Simulation summary

compound  space group  case  method  remark  result
Ca3InGa  Cmcm  (001) surface, 5.3 Å film  r2SCAN meta-GGA  -  mean distance to the nearest neighbour 3.118 Å; distance between the film's outermost nuclei 2.875 Å; shortest distance between two atoms 3.040 Å
V4CP2N  P-3m1  -  optB88-vdW  -  density of states within about 0.4 eV of the Fermi level 0.650 states/eV per atom
Ir6WNb  P-6m2  neutral Ir vacancy defect (Vac(Ir)) (site 2 of 2), periodic cell with 24 atoms  HSE06 hybrid DFT  -  density of states within about 0.4 eV of the Fermi level 0.330 states/eV per atom
ScY3Ca4Te8  R-3m  neutral interstitial Y (Y(i)), 32 atoms per supercell, pure elements as reference  DFT (PBEsol)  -  formation energy 2.5 eV
ZrPdAg  I4mm  (110) surface, 9.8 Å film  rev-vdW-DF2  doubtful: it includes the strain energy of another functional's geometry  surface energy 1.6 J/m²
La5RuSn2  Pbam  -  r2SCAN meta-GGA  -  lattice constant a 8.369 Å; lattice constant b 12.63 Å; lattice constant c 4.830 Å; density 6.718 g/cm³; mean distance to the nearest neighbour 3.005 Å; shortest distance between two atoms 2.689 Å
InAg4  R-3m  (10-11) slab, film thickness 7.7 Å  HSEsol  -  work function 4.1 eV
UAsS  P4/nmm  (100) slab, film thickness 9.5 Å  PBEsol+SOC  -  work function 3.8 eV
Li3Co2Ti2Hf  Ama2  -  OFR2  doubtful: it includes the strain energy of another functional's geometry  energy of mixing from Hf3Co2Li3 and Ti3Co2Li3 in the P-62m structure 14.36 meV/atom
Cd2Mg2Se3Te  Cm  Tl replacing Cd (Tl(Cd)) (next to 4 Se), 1/8 substitution  DFT (PBEsol)  doubtful: it relaxed to a cell whose proportions differ from the given one's by over 8%  net spin moment of the cell 0.833 μB; largest spin moment on one atom 0.152 μB
BeCsCl3  C2/m  (110) slab, film thickness 7.0 Å  TASK  doubtful: the result may have an error that comes from the set-up or the analysis  calculated band gap 6.9 eV
MoCr6V5Ge4  C2  -  DFT (PBEsol)  -  volume 12 Å³ per atom
TiHfBr6  P-31m  neutral H interstitial (H(i)), periodic cell with 24 atoms  DFT-LDA  -  density of states within about 0.4 eV of the Fermi level 0.436 states/eV per atom; spin polarisation near the Fermi level 34.43 %; net spin moment of the cell 0.967 μB; largest spin moment on one atom 0.891 μB
RhIrNb2  P4/mmm  Ta replacing Nb (Ta(Nb)), 1/16 substitution  DFT (PBEsol)  -  density of states within about 0.4 eV of the Fermi level 0.808 states/eV per atom
IrRu3  P-6m2  (11-20) slab, film thickness 5.4 Å  HSE06 hybrid DFT  -  density of states within about 0.2 eV of the Fermi level 0.983 states/eV per atom
Cd2Mg2SeTe3  R3m  In replacing Cd (In(Cd)) (next to 4 Te), 1/8 substitution  MACE-MPA-0 (machine-learned potential)  -  substitution energy 0.7 eV
PtFeMnTi  F-43m  (110) slab, film thickness 4.2 Å  DFT (PBEsol)  doubtful  surface energy 2.2 J/m²
Hf2S2TeSe  -  sheet  DFT (PBEsol)  doubtful: the gap is so narrow that the bands may be inverted  mean electron effective mass 0.43 electron masses
YbTl3  Pm-3m  (111) surface, 10.9 Å film  DFT (PBEsol)  -  work function 3.7 eV
Ti4CoGe3  I4/mcm  -  r2SCAN meta-GGA  -  volume 15 Å³ per atom
AlInS2Se  Cmc21  -  MS1  doubtful: it includes the strain energy of another functional's geometry  formation energy -0.8 eV per atom
CuMgCa  P4/nmm  -  HSE06 hybrid DFT  -  bulk modulus 37 GPa
Al4PtRu3  Pmmm  Cd replacing Al (Cd(Al)) (next to 6 Al and 8 Ru), 1/16 substitution  DFT (PBEsol)  -  substitution energy 2.8 eV
AuCuCs2Cl2Br4  I4/mmm  neutral Br vacancy defect (Vac(Br)), periodic cell with 30 atoms  r2SCAN meta-GGA  -  net spin moment of the cell 1 μB; largest spin moment on one atom 0.428 μB
1T-silicon ditelluride  -  -  HSEsol  -  density of states within about 0.4 eV of the Fermi level 0.321 states/eV per atom
ZrV5Ir2  P-4m2  -  r2SCAN meta-GGA  -  density of states within about 0.4 eV of the Fermi level 0.745 states/eV per atom
columbite-type tin(IV) oxide  -  Y replacing Sn (Y(Sn)), 1/8 substitution  r2SCAN meta-GGA  -  lattice constant a 4.815 Å; lattice constant b 5.774 Å; lattice constant c 5.294 Å; mean distance from the doped site to its 6 nearest neighbours 2.236 Å; change in volume per atom 3.360 %
CaRhAl5  P4/mmm  Ga substituting for Al (12-fold site), 1 in 20  SOGGA11  doubtful  density of states within about 0.4 eV of the Fermi level 0.358 states/eV per atom
half-Heusler RuZrSb  -  (110) slab, film thickness 15.5 Å  PET-OMat-S (machine-learned potential)  -  surface energy 1.2 J/m²
TaNb2Rh3  P4/mmm  -  OFR2  -  density of states within about 0.4 eV of the Fermi level 0.817 states/eV per atom
Sb6S4Te5  -  sheet  DFT-LDA  -  calculated widest gap near the Fermi level 0.725 eV; calculated gap between filled and empty levels 0.725 eV
ZrHfO3  C2/m  -  MACE-MPA-0 (machine-learned potential)  -  shear modulus (Hill average) 52.28 GPa; Young's modulus (Hill average) 137.5 GPa; highest zone-centre vibration of the computed cell 455.5 cm⁻¹; Poisson's ratio (Hill average) 0.315; longitudinal speed of sound in a polycrystal 4.956 km/s; transverse speed of sound in a polycrystal 2.575 km/s